Simulation summary

1. ordered Sn0.25Si0.75O2 in C2/m: DFT (LDA) calculated E_gap 2.81 eV
2. TiZn intermetallic in Pm-3m, at 9 GPa: hybrid DFT (HSE06) calculated E_gap 0.00 eV